Computed values

α-quartz silica (#154), complex of fluorine incorporated on the oxygen sublattice and sulfur incorporated on the oxygen sublattice, total magnetic moment 1 μB for q = 0 and 0 μB for q = -1, metastable configuration at q = 0 / HISS (remark: it has rearranged away from the named sites; one charge is never the lowest (negative U); such values missed their lab check) / relaxation energy (charge 0, from the geometry of charge -1): 1.96 eV / relaxation energy (charge -1, from the geometry of charge 0): 3.58 eV
gallium nitride, complex of germanium incorporated on the gallium sublattice and a native nitrogen interstitial, spin-polarized, total moment 1 μB at charge state +1 and 0 μB at charge state 0 / r²SCAN (remark: such values missed their lab check) / relaxation energy (charge +1, from the geometry of charge 0): 0.74 eV / Huang Rhys factor (charge +1, from the geometry of charge 0): 19 / effective phonon energy (charge +1, along the +1/0 configuration coordinate): 34 meV / relaxation energy (charge 0, from the geometry of charge +1): 0.74 eV / Huang Rhys factor (charge 0, from the geometry of charge +1): 20 / effective phonon energy (charge 0, along the +1/0 configuration coordinate): 32 meV
IGZO (#10), complex of nitrogen incorporated on the oxygen sublattice and silicon incorporated on the gallium sublattice, no cation disorder, O site with first shell of 2 Ga + 2 Zn at mean distance 2.03 Å, net spin moment 1 μB in charge state +1 and 0 μB in charge state 0 / HSE (remark: such values missed their lab check) / relaxation energy (charge +1, from the geometry of charge 0): 1.12 eV / Huang Rhys factor (charge +1, from the geometry of charge 0): 40 / effective phonon energy (charge +1, along the +1/0 configuration coordinate): 23 meV / relaxation energy (charge 0, from the geometry of charge +1): 1.25 eV / Huang Rhys factor (charge 0, from the geometry of charge +1): 45 / effective phonon energy (charge 0, along the +1/0 configuration coordinate): 24 meV
m-hafnium oxide, complex of niobium incorporated on the hafnium sublattice and silicon incorporated on the hafnium sublattice, total magnetic moment 1 μB for q = 0 and 2 μB for q = -1, metastable configuration at q = -1 / r²SCAN (remark: from an extrapolated curve; such values missed their lab check) / relaxation energy (charge -1, from the geometry of charge 0): 0.70 eV / Huang Rhys factor (charge -1, from the geometry of charge 0): 14
aluminum nitride, rhenium incorporated on the aluminum sublattice, spin-polarized, total moment 1 μB at charge state +1 and 0 μB at charge state 0 / HSE (remark: such values missed their lab check) / relaxation energy (charge +1, from the geometry of charge 0): 0.72 eV / Huang Rhys factor (charge +1, from the geometry of charge 0): 17 / effective phonon energy (charge +1, along the +1/0 configuration coordinate): 35 meV / relaxation energy (charge 0, from the geometry of charge +1): 0.71 eV / Huang Rhys factor (charge 0, from the geometry of charge +1): 16 / effective phonon energy (charge 0, along the +1/0 configuration coordinate): 35 meV
hexagonal lanthanum oxide (#164), strontium incorporated on the lanthanum sublattice, spin-polarized, total moment 1 μB at charge state 0 and 0 μB at charge state -1 / HISS (remark: the same atoms are lower as another defect; such values missed their lab check) / relaxation energy (charge 0, from the geometry of charge -1): 1.10 eV / Huang Rhys factor (charge 0, from the geometry of charge -1): 40 / effective phonon energy (charge 0, along the 0/-1 configuration coordinate): 22 meV / relaxation energy (charge -1, from the geometry of charge 0): 1.16 eV / Huang Rhys factor (charge -1, from the geometry of charge 0): 41 / effective phonon energy (charge -1, along the 0/-1 configuration coordinate): 23 meV
sapphire (alumina), complex of lanthanum incorporated on the aluminum sublattice and a vacant oxygen site, spin-polarized, total moment 0 μB at charge state 0 and 1 μB at charge state -1 / HSE (remark: such values missed their lab check) / relaxation energy (charge 0, from the geometry of charge -1): 1.27 eV / Huang Rhys factor (charge 0, from the geometry of charge -1): 27 / effective phonon energy (charge 0, along the 0/-1 configuration coordinate): 38 meV / relaxation energy (charge -1, from the geometry of charge 0): 1.29 eV / Huang Rhys factor (charge -1, from the geometry of charge 0): 27 / effective phonon energy (charge -1, along the 0/-1 configuration coordinate): 39 meV
wurtzite beryllium oxide, vacant oxygen site, total magnetic moment 1 μB for q = -3 and 0 μB for q = -4, metastable configuration at q = -3 / HISS (remark: one charge is never the lowest (negative U); the same atoms are lower as another defect; an unsure charge correction; such values missed their lab check) / relaxation energy (charge -3, from the geometry of charge -4): 1.99 eV / relaxation energy (charge -4, from the geometry of charge -3): 1.44 eV
4H-SiC (P63mc), B on Si's site next to Mg on Si's site, on the quasi-cubic site of Si and the quasi-cubic site of Si, net spin 2 μB at charge -1 and 1 μB at charge -2 / r²SCAN (remark: the spin is unsure; such values missed their lab check) / relaxation energy (charge -1, from the geometry of charge -2): 0.20 eV / Huang Rhys factor (charge -1, from the geometry of charge -2): 2.8 / effective phonon energy (charge -1, along the -1/-2 configuration coordinate): 55 meV / relaxation energy (charge -2, from the geometry of charge -1): 0.28 eV / Huang Rhys factor (charge -2, from the geometry of charge -1): 3.6 / effective phonon energy (charge -2, along the -1/-2 configuration coordinate): 65 meV
gallium phosphide, arsenic incorporated on the gallium sublattice, spin-polarized, total moment 0 μB at charge state +2 and 1 μB at charge state +1 / r²SCAN (remark: the same atoms are lower as another defect; such values missed their lab check) / relaxation energy (charge +2, from the geometry of charge +1): 0.21 eV / Huang Rhys factor (charge +2, from the geometry of charge +1): 7.0 / effective phonon energy (charge +2, along the +2/+1 configuration coordinate): 29 meV / relaxation energy (charge +1, from the geometry of charge +2): 0.23 eV / Huang Rhys factor (charge +1, from the geometry of charge +2): 7.5 / effective phonon energy (charge +1, along the +2/+1 configuration coordinate): 29 meV
gallium arsenide, complex of tin incorporated on the gallium sublattice and a vacant gallium site, spin-polarized, total moment 1 μB at charge state -1 and 0 μB at charge state -2 / DD-r2SCAN (remark: from an extrapolated curve; such values missed their lab check) / relaxation energy (charge -1, from the geometry of charge -2): 0.13 eV / Huang Rhys factor (charge -1, from the geometry of charge -2): 11
silicon, complex of zinc on a lattice site and zinc on a lattice site, spin-polarized, total moment 1 μB at charge state -1 and 0 μB at charge state -2 / DD-r2SCAN (remark: such values missed their lab check) / relaxation energy (charge -1, from the geometry of charge -2): 0.04 eV / Huang Rhys factor (charge -1, from the geometry of charge -2): 1.8 / effective phonon energy (charge -1, along the -1/-2 configuration coordinate): 21 meV / relaxation energy (charge -2, from the geometry of charge -1): 0.05 eV / Huang Rhys factor (charge -2, from the geometry of charge -1): 2.2 / effective phonon energy (charge -2, along the -1/-2 configuration coordinate): 23 meV
beta-silicon nitride, complex of oxygen incorporated on the nitrogen sublattice and an oxygen interstitial, N site type: 3 × Si at mean 1.73 Å, spin polarization 1 μB at q = 0 and 0 μB at q = -1 / DD-r2SCAN (remark: from an extrapolated curve; such values missed their lab check) / relaxation energy (charge 0, from the geometry of charge -1): 1.69 eV / Huang Rhys factor (charge 0, from the geometry of charge -1): 37
orthorhombic antimony selenide, tantalum interstitial / r2SCAN+rVV10 with HSE06 band edges (remark: a lower state may be missing; an unsure finite-size correction; unreliable, as a larger cell changes the relaxation energy greatly) / relaxation energy (hole capture at charge +4): 0.38 eV / mean phonon energy (hole capture at charge +4): 20 meV
Ga₇AlAs₈ (#216), bismuth incorporated on the gallium sublattice, ordered alloy, Wyckoff position 4a, coordinated by 4 As at an average distance of 2.46 Å / HSE (remark: unreliable, as a larger cell changes the relaxation energy greatly) / relaxation energy (hole capture at charge 0): 0.17 eV / mean phonon energy (hole capture at charge 0): 21 meV
cubic yttrium oxide (#206), chlorine incorporated on the oxygen sublattice, spin-polarized, total moment 0 μB at charge state +1 and 1 μB at charge state 0 / HSE (remark: from an extrapolated curve; such values missed their lab check) / relaxation energy (charge 0, from the geometry of charge +1): 1.19 eV / Huang Rhys factor (charge 0, from the geometry of charge +1): 31
magnesium oxide, tin incorporated on the magnesium sublattice, spin-polarized, total moment 0 μB at charge state +2 and 1 μB at charge state +1 / DD-r2SCAN (remark: one charge is never the lowest (negative U); such values missed their lab check) / relaxation energy (charge +2, from the geometry of charge +1): 1.82 eV / Huang Rhys factor (charge +2, from the geometry of charge +1): 22 / effective phonon energy (charge +2, along the +2/+1 configuration coordinate): 83 meV / relaxation energy (charge +1, from the geometry of charge +2): 1.65 eV / Huang Rhys factor (charge +1, from the geometry of charge +2): 21 / effective phonon energy (charge +1, along the +2/+1 configuration coordinate): 77 meV
wurtzite ZnO (P63mc), N on O's site next to a vacancy of Zn, net spin 0 μB at charge +3 and 1 μB at charge +2, in a metastable form at charge +2 / HISS (remark: it has rearranged away from the named sites; the same atoms are lower as another defect; one charge is never the lowest (negative U); such values missed their lab check) / relaxation energy (charge +3, from the geometry of charge +2): 1.56 eV / Huang Rhys factor (charge +3, from the geometry of charge +2): 53 / effective phonon energy (charge +3, along the +3/+2 configuration coordinate): 27 meV / effective phonon energy (charge +2, along the +3/+2 configuration coordinate): 32 meV
rutile titanium dioxide (#136), vacant titanium site, spin-polarized, total moment 2 μB at charge state 0 and 1 μB at charge state -1 / DD-r2SCAN (remark: one charge is never the lowest (negative U); depends on the cell's size; such values missed their lab check) / relaxation energy (charge -1, from the geometry of charge 0): 1.64 eV
β-gallium oxide (#12), complex of fluorine incorporated on the oxygen sublattice and a vacant gallium site, Ga site: 4-fold O coordination, mean distance 1.84 Å, O site: 3-fold Ga coordination, mean distance 1.91 Å, net moment 3 μB (q = +1) and 2 μB (q = 0), metastable geometry for q = 0 / DD-r2SCAN (remark: the spin is unsure; such values missed their lab check) / relaxation energy (charge +1, from the geometry of charge 0): 1.37 eV / Huang Rhys factor (charge +1, from the geometry of charge 0): 33 / effective phonon energy (charge +1, along the +1/0 configuration coordinate): 37 meV / relaxation energy (charge 0, from the geometry of charge +1): 1.46 eV / Huang Rhys factor (charge 0, from the geometry of charge +1): 32 / effective phonon energy (charge 0, along the +1/0 configuration coordinate): 41 meV
indium phosphide, niobium incorporated on the indium sublattice, spin-polarized, total moment 1 μB at charge state +1 and 2 μB at charge state 0 / r²SCAN (remark: such values missed their lab check) / relaxation energy (charge +1, from the geometry of charge 0): 0.12 eV / Huang Rhys factor (charge +1, from the geometry of charge 0): 5.1 / effective phonon energy (charge +1, along the +1/0 configuration coordinate): 21 meV / relaxation energy (charge 0, from the geometry of charge +1): 0.12 eV / Huang Rhys factor (charge 0, from the geometry of charge +1): 5.0 / effective phonon energy (charge 0, along the +1/0 configuration coordinate): 22 meV
zinc selenide, arsenic incorporated on the selenium sublattice, spin-polarized, total moment 0 μB at charge state +1 and 1 μB at charge state 0 / HISS (remark: a lower electronic state was found; such values missed their lab check) / relaxation energy (charge +1, from the geometry of charge 0): 0.66 eV / relaxation energy (charge 0, from the geometry of charge +1): 2.50 eV
baddeleyite (zirconia), native oxygen interstitial, spin-polarized, total moment 1 μB at charge state +1 and 0 μB at charge state 0 / HSE (remark: one charge is never the lowest (negative U); such values missed their lab check) / relaxation energy (charge 0, from the geometry of charge +1): 1.74 eV
luzonite Ga3AlAs4 (P-43m), Ag on Al's site, an ordered alloy / DD-RSH-CAM (remark: unreliable, as a larger cell changes the relaxation energy greatly) / relaxation energy (electron capture at charge -1): 0.16 eV / mean phonon energy (electron capture at charge -1): 20 meV